AgLi2Na3Sb2 (P3m1) was studied in DFT-r2SCAN, where its orientationally averaged effective hole mass (harmonic average) equals 0.221 mₑ and its maximum zone-centre phonon frequency ω_max of the modelled cell equals 342.4 1/cm.
ClF2Li3 (P-3m1) was studied in MS1 (remark: doubtful), where its orientationally averaged effective hole mass (harmonic average) equals 0.862 mₑ.
Within DFT-PBEsol, F4Se3TeY4 (Cm) is found to have an orientationally averaged effective hole mass (harmonic average) of 0.375 mₑ, a Hill shear modulus of 27.25 GPa, an E_VRH of 72.21 GPa, a maximum zone-centre phonon frequency ω_max of the modelled cell of 429.8 1/cm, an energy relative to the composition-weighted average of YSeF and YTeF in their R-3m forms of 6.063 meV/atom and a Voigt-Reuss-Hill Poisson ratio ν_VRH of 0.325.
F6InNaTi (P312) was studied in DFT-PBEsol, where its orientationally averaged effective hole mass (harmonic average) equals 1.425 mₑ, its Hill shear modulus equals 7.69 GPa, its E_VRH equals 20.77 GPa, its C11 equals 42.80 GPa and its C12 equals 28.05 GPa.
Within TASK, SnSi6C7 (R3m) is found to have an orientationally averaged effective hole mass (harmonic average) of 0.588 mₑ.
AsIn3P2 (Cm) was studied in DFT-HSE06, where its orientationally averaged effective hole mass (harmonic average) equals 0.147 mₑ.
Within DFT-PBEsol, AlN2Y (P2/m) is found to have an orientationally averaged effective hole mass (harmonic average) of 0.392 mₑ, a Hill shear modulus of 112.5 GPa, an E_VRH of 279.8 GPa, a Voigt-Reuss-Hill Poisson ratio ν_VRH of 0.243 and a speed of sound (longitudinal, polycrystalline) of 8.000 km/s.
Within DFT-PBEsol, In3Ga4P6As (R3m) is found to have an orientationally averaged effective hole mass (harmonic average) of 0.161 mₑ.
half-Heusler ZrNiGe (F-43m) was studied in SG4, where its orientationally averaged effective hole mass (harmonic average) equals 0.597 mₑ, its Hill shear modulus equals 86.84 GPa, its E_VRH equals 219.0 GPa, its C11 equals 270.7 GPa and its C12 equals 93.63 GPa.
Within DFT-r2SCAN, Cl2HK (I4/mcm) (remark: doubtful) is found to have an orientationally averaged effective hole mass (harmonic average) of 1.393 mₑ.
CaO8W2Zn (I-4) was studied in HISS (remark: doubtful), where its orientationally averaged effective hole mass (harmonic average) equals 1.782 mₑ.
CdMg6O7 (R-3m) was studied in TASK, where its orientationally averaged effective hole mass (harmonic average) equals 1.267 mₑ.
Within PBEsol+D3(BJ), Mg6O8Sn (Fm-3m) (remark: doubtful) is found to have an orientationally averaged effective hole mass (harmonic average) of 1.492 mₑ.
Within r2SCAN+rVV10, Cl4Cu2Fe (I-42m) is found to have an orientationally averaged effective hole mass (harmonic average) of 2.870 mₑ and a maximum atom-resolved spin moment of 3.426 μ_B.
AsBa3H3Mg3Sb2 (R3) was studied in DFT-PBEsol, where its orientationally averaged effective hole mass (harmonic average) equals 0.435 mₑ, its Hill shear modulus equals 26.25 GPa, its E_VRH equals 63.71 GPa, its maximum zone-centre phonon frequency ω_max of the modelled cell equals 941.8 1/cm, its energy relative to the composition-weighted average of BaMgAsH and BaMgSbH in their P3m1 forms equals 2.594 meV/atom and its Voigt-Reuss-Hill Poisson ratio ν_VRH equals 0.214.
Within rev-vdW-DF2, Cs6OPo2 (P-3m1) (remark: doubtful) is found to have an orientationally averaged effective hole mass (harmonic average) of 1.052 mₑ.